ZnInGaO4 in R3m, Sn on In's site, ordered model, charge +1 / PBEsol (partly with r2SCAN force constants) + T-matrix (remark: not checked against measurements; the defect's scattering is probably a little low; a charged defect's resonance can depend on the cell's size; the real, disordered material conducts heat much less well) / frequency of the lowest phonon-scattering resonance, sharp or broad, determined from scattering phase shifts: 3.0 THz
Ce-doped antipolar orthorhombic Pbca HfO2 with 12.5% of the cation sites occupied by Ce, in-plane lattice fixed to the polar phase's (111) plane at -2% biaxial strain, most stable orientation of this phase, one Hf28Ce4O64 special quasirandom structure / r2SCAN+rVV10 / effective coordination number around Ce: 6.8 / mean bond length at Ce sites: 2.253 angstrom / effective coordination number around Hf: 6.8 / mean bond length at Hf sites: 2.126 angstrom / effective coordination number around O: 3.4 / mean bond length at O sites: 2.136 angstrom
splitting of the germanium model compound GeH2(OH)-GeH3 at the Ge-Ge bond by the NH2O⁻ anion in water, with 3 extra explicit water molecules and 1 M etchant, via an associative route / LC-ωPBE-D3(BJ)/SMD//B3LYP-D4 (remark: this method missed its lab check; no saddle was found, so a constrained structure stands in for it) / Gibbs free energy change at 25 °C from the separated reactants to transition state 1 (Ge-O bond-forming step): 27.5 kJ/mol
clean monoclinic ZrO2(-111) surface, surface Zr atom (bonded to 6 O, and to O of the adsorbate; 1.3 Å below the adsorbate-free surface's top heavy atom) beside intact adsorbed AlMe2(OiPr), coverage 0.75 × 10¹⁴ cm⁻² / HSE06 ΔSCF on r2SCAN+rVV10 geometries (remark: its lab check passed, but had no case like this; less sure for a transition metal in a compound) / Zr 3d5/2 binding energy shift relative to the substrate peak: 0.08 eV
Al-for-N substitution in the TiN(001)/a-ZrO2/TiN(001) stack (excess O: 5.2 nm⁻²), site 1.8 Å from the electrode's outer plane (interface 1), 5 Ti neighbours, 8.6×10¹³ /cm² / PBEsol (remark: one site in one model; the defect moves or rebonds away from this site; includes another atom's leaving its site) / Bader charge on Al: 2.53 e
clean Mo(110) surface, band of the antisymmetric Ru-C stretch of CH2 bonded to C and Ru (2 modes per cell) at the reacting site after the step Ru(dmbd)(CO)3 → Ru(dmbd)(CO)2* + CO* (dmbd = 2,3-dimethylbutadiene), 1.1 nm² surface cell / rev-vdW-DF2 (remark: such values missed their lab check in r2SCAN+rVV10; the product may have lower forms) / intensity-weighted average harmonic wavenumber: 340 cm^-1
transition state of boron in-diffusion at the Si–Ti-terminated TiSi(210) surface, axes b < c < a, 1.0 B atoms/nm², between its most stable site on the surface and that up to 2.15 Å deep / rev-vdW-DF2 (remark: the saddle leads to a state with a displaced host atom) / B vib. freq. (fixed host, lower of 2 modes ⊥ to path): 328 cm^-1 / vibrational wavenumber of B in the frozen host (upper of two modes normal to the path): 681 cm^-1
Si(111) with a full top-site H termination (one H per top Si atom) after adsorbing 2.6 HCl per nm², reaction HCl(g) → HCl(surface, split or whole), 1.15 nm² supercell / r2SCAN+rVV10 (remark: this method missed its lab check on metals; a rebuilt layer, which a real surface needn't reach) / mean reaction energy between zero coverage and this coverage: -0.67 eV
short-circuited TiN(111)/Al0.67Sc0.33N(0001)/TiN(111) capacitor with a wurtzite film and Ti-terminated electrodes, 8 cation planes thick, ordered alloy with zigzag chains of the rarer cation, rock-salt TiN strained to fit the film, abrupt single-domain model, with Ru in place of the metal of the electrode's first plane at its top interface, polarized away from the top interface, at the interface that the polarization points away from / r2SCAN+rVV10 (remark: not checked against measurements; the electrode is strained by up to 5.6%; an electrode reconstructed) / interfacial Al–Ru contact density (Al in the film, Ru in the electrode): 21.7 per nm² / minimum distance between Al in the film and Ru in the electrode: 3.06 angstrom / mean separation of film Al and electrode Ru atoms in contact across the interface: 3.08 angstrom
gaseous CF3CH2, name: 2,2,2-trifluoroethyl radical / binary-encounter-Bethe (BEB) theory on G0W0 levels//ωB97X-D3(BJ) (remark: this method missed its lab check) / maximum total EI cross section: 7.45 Å²
gas-phase formation of WH2(O)2 and AlH2Cl from WH(O)2Cl and AlH3 via ligand exchange / PW6B95-D3(BJ)//ωB97X-D3(BJ) (remark: not checked against measurements) / ΔH_TS (298 K, singlet, step 2 of 2, vs. separated reactants): -124.6 kJ/mol
zinc telluride ZnTe, molybdenum-for-zinc substitution / HSE06 (remark: a charge may not be stable) / maximum stable charge state, q_max: 2 e
amorphous Ga-Zn-O with Ga:Zn = 1:1, Zn atom (bonded to 3 O; to 4 O without the defect; 1.61 Å from the defect) at an O vacancy (charge 0; the missing O was bonded to 1 Ga and 3 Zn; nearest metals Zn at 1.5 Å, Zn at 1.6 Å, Zn at 1.9 Å, Ga at 1.9 Å and Zn at 3.7 Å) / r²SCAN (remark: such values missed their lab check; a learned potential made the glass) / nuclear quadrupole coupling constant C_Q of ⁶⁷Zn: -16.7 MHz / asymmetry parameter η of the electric field gradient tensor: 0.35
monoclinic HfO2, oxygen vacancy adjacent to a strontium-for-hafnium substitution, O site, CN = 3 (Hf), d_avg = 2.08 Å, M = 0 μB (q = 0), 1 μB (q = -1) / DD-r2SCAN (remark: such values missed their lab check) / Franck–Condon shift d_FC in charge state 0, from the geometry of charge state -1: 1.37 eV / Huang–Rhys S of the final charge state 0 after a vertical transition at the geometry of charge state -1: 44 / effective mode energy in charge state 0, one-dimensional 0/-1 configuration coordinate: 26 meV / Franck–Condon shift d_FC in charge state -1, from the geometry of charge state 0: 1.42 eV / Huang–Rhys S of the final charge state -1 after a vertical transition at the geometry of charge state 0: 43 / effective mode energy in charge state -1, one-dimensional 0/-1 configuration coordinate: 29 meV
gas-phase reaction Fe(CO)4(CNMe) → Fe(CO)3(CNMe) + CO, CNMe: methyl isocyanide / a collision-limit estimate on r2SCAN-D4//PBE0-D3(BJ) (remark: not checked against measurements; a ground state's spin is unsure) / upper limit of log10 k∞ (k∞ in s⁻¹) at 200 °C: -0.5 / upper limit of log10 k∞ (k∞ in s⁻¹) at 300 °C: 3.1 / upper limit of log10 k∞ (k∞ in s⁻¹) at 400 °C: 5.5
NH3 adsorbed on Rh(111) precovered with 3.0 PF3 per nm², 1.01 nm² cell / rev-vdW-DF2 / shortest adsorbate-to-substrate N–Rh bond distance: 2.14 angstrom / maximum N-H bond length within the adsorbate: 1.03 angstrom
reaction Ru(acac)2(CO)2* → Ru(CH3C(O)CHC(CH2)O)(acac)(CO)2* + H* on Ru(0001) precovered with 7.5 O per nm², 1.59 nm² cell, acac: acetylacetonate / harmonic transition-state theory on optB88-vdW//rev-vdW-DF2 (remark: the same calculation in rev-vdW-DF2 missed its lab check on clean surfaces' barriers; may be too fast, as any rise to the separated fragments isn't counted) / log10 of the forward rate constant in s⁻¹ at 200 °C: 11.7 / log10 of the forward rate constant in s⁻¹ at 300 °C: 11.9 / log10 of the forward rate constant in s⁻¹ at 400 °C: 12.1
F-terminated α-Al2O3(0001) (10.2 F/nm²), ligand transfer F* + TiCl4 → Cl* + TiFCl3, which hands Cl to a top Al atom (originally bonded to 2 O and 2 F), 1.37 nm² supercell / ωB97M-V//r2SCAN+rVV10 (remark: r2SCAN+rVV10 missed its lab check on barriers; a higher saddle may lie on the way; a lower path may exist; a more strongly bound state lies off this path; the starting site has a lower form) / overall barrier including desorption (largest rise from any state to a later one): 0.96 eV
amorphous In-Ga-O with In:Ga = 1:1, H atom (neighbours Ga at 1.63 Å (which has 3 O), In at 1.99 Å (4 O); nearest O at 2.45 and 2.65 Å) at an O vacancy holding one H (charge 0; as H on metal; the missing O was bonded to 1 In and 2 Ga; nearest metals In at 2.1 Å, Ga at 2.1 Å, Ga at 2.2 Å, Ga at 3.1 Å and In at 3.4 Å) / LAK on r2SCAN geometries (remark: a learned potential made the glass; this form is never the stable one in HSE06) / s-orbital spin population in the atom's PAW sphere: 0.007 electrons
zircon-type HfSiO4, silicon vacancy adjacent to a titanium-for-hafnium substitution, most stable geometry for each charge state / DD-r2SCAN (remark: not checked against measurements) / relaxation volume in charge state -3 with the Fermi level at the valence band maximum: 6.2 Å^3 / ΔV_rel (q = -3, E_F = E_C): -5.5 Å^3
BiSbTe3 in P2/m, interstitial Cu, an ordered alloy / r2SCAN+rVV10 with HSE06 band edges (remark: a lower state may be missing; this method missed its lab check) / maximum stable charge state, q_max: 1 e / lowest value of q among the stable charge states: 0.00 e
third intermediate in the aqueous cleavage of the Ge-O bond of GeF3-OSiH3 (a cluster model of SiGe's oxide) by acid hydrolysis with H3O⁺, 3 further explicit waters, etchant at 1 mol/L, associative path; at this point: adduct / ωB97M-V/SMD//B3LYP-D4 / Ge-O Wiberg bond order (bond to the leaving group): 0.45 / IAO partial charge of the central Ge: 1.86 e / partial charge on the leaving oxygen from intrinsic atomic orbital analysis: -0.81 e
a-InGaZnO (In:Ga:Zn = 1:3:6), Ga atom (neighbours O at 1.80, 1.80 and 1.83 Å; H at 1.69 Å; nearest metal Ga at 3.04 Å; 1.69 Å from the defect) at an O vacancy holding two H (charge +2; as one H on metal and a hydroxyl; the missing O was bonded to 2 Ga and 1 Zn; nearest metals Ga at 1.8 Å, Ga at 1.9 Å, Zn at 2.6 Å, Zn at 3.2 Å and Ga at 3.4 Å) / r2SCAN ΔSCF (remark: not checked against measurements; a learned potential made the glass; without the cell's charged background, about 0.2 eV higher per unit of positive charge) / Ga 2p core-level binding energy shift relative to the Ga average in the defect-free film: 0.23 eV
gaseous Ga(SMe)3, name: tris(methanethiolato)gallium / binary-encounter-Bethe (BEB) theory on G0W0 levels//ωB97X-D3(BJ) (remark: not checked against measurements) / total ionisation cross section σ_ion for 10 eV electrons: 0.382 Å² / total ionisation cross section σ_ion for 12 eV electrons: 2.12 Å² / total ionisation cross section σ_ion for 15 eV electrons: 5.23 Å² / total ionisation cross section σ_ion for 20 eV electrons: 11.0 Å² / total ionisation cross section σ_ion for 30 eV electrons: 18.6 Å² / total ionisation cross section σ_ion for 50 eV electrons: 23.9 Å²
gallium arsenide GaAs, interstitial hydrogen atom adjacent to a sulfur-for-arsenic substitution, total magnetization (μB): 0 for q = +2, 1 for q = +1, metastable minimum for q = +1 / HISS (remark: one charge is never the lowest (negative U); the pair isn't bound at some charges; from an extrapolated curve; such barriers missed their lab check, and real ones can be far lower) / electron capture barrier E_b (classical, CCD, initial charge state q = +2): 0.06 eV
niobium carbide NbC in Fm-3m, brittle cleavage parallel to the (111) crystallographic plane, interlayer spacing 1.29 Å at the cut, C termination on one face and Nb on the other / RPBE on rescaled r2SCAN geometries (remark: not checked against measurements; may be of another magnetic state) / sum of the unrelaxed surface energies of the two cleavage faces (γ_1 + γ_2): 8.72 J/m^2 / rigid-block cohesive strength estimated at the separation of maximum traction in r2SCAN: 59.7 GPa
monolayer MoS2, with one top S in 16 missing, reaction ZnEt2 → ZnEt* + Et* (dissociative adsorption), 1.40 nm² supercell / r2SCAN+rVV10 (remark: this method missed its lab check on barriers; a structure isn't fully relaxed) / reverse barrier: 0.03 eV
OH-terminated α-cristobalite SiO2(101) with 4.9 single Si-OH groups per nm², band of the symmetric In-C stretch of CH3 bonded to In (one mode per cell) at the reacting site after the step Hf-O-H* + InMe3 → Hf-O-InMe2* + CH4 (earlier: HfCl4 binds at O-H and loses Cl as HCl, then H2O replaces the grafted group's Cl with OH, releasing HCl (three times)), 1.6 nm² surface cell / rev-vdW-DF2 (remark: the product may have lower forms) / average length of the bonds undergoing the stretching vibration: 2.151 angstrom
V_Ge near the SiO2/Si0.75Ge0.25(110) interface with Si0.75Ge0.25 coherently strained to Si, depth 2.8 Å in Si0.75Ge0.25 from interface 1, 4 Si nearest neighbours / r²SCAN (remark: one site in one model; one charge is only metastable; a nearby site is lower; a lower state of another sort isn't counted; includes a wider rearrangement of the stack; not converged with the cell's size; the same calculation in HSE06 missed its lab check) / defect transition level (+1/0) above E_V of Si0.75Ge0.25: -0.55 eV
elementary step RuCl4* + AlCl2* → AlCl3* + RuCl3* on Al/Ru-terminated RuAl(110) / r2SCAN+rVV10//rev-vdW-DF2 (remark: this method puts whole depositions too far uphill; the slab's lower magnetic state isn't used) / reaction energy at infinite separation of the adsorbed species: 0.26 eV
the aqueous cleavage of the Si-Br bond of Si(SiH3)3-Br (a cluster model of silicon after a halogen's etch) by F⁻, no further explicit waters, etchant at 1 mol/L, direct path with no adduct / DLPNO-CCSD(T)/CBS//B3LYP-D4 plus ωB97M-V/SMD solvation (remark: this method missed its lab check; the change with temperature is unreliable; rough, as its top isn't a saddle; with so few waters the barrier may be far off) / log10 of the reaction rate per bond in 1/s from the Eyring equation at 80 °C with 1 M etchant: 9.0
the reaction O2* → 2 O* on Ir(111) precovered with 1.9 (Cp) per nm², 1.61 nm² cell / optB88-vdW//rev-vdW-DF2 (remark: the same calculation in rev-vdW-DF2 missed its lab check on clean surfaces' barriers; an adsorbed state may be short-lived; the layer has a lower arrangement that the search missed) / forward activation barrier from the adsorbed reactant: 0.04 eV